Calculations on Cu8Li3Zn3 intermetallic in C2/m with SG4 (remark: doubtful: it includes the strain energy of another functional's geometry) yield an enthalpy of mixing ΔH_mix from the Immm end members Cu4Zn3 and Cu4Li3 of -40.75 meV atom⁻¹.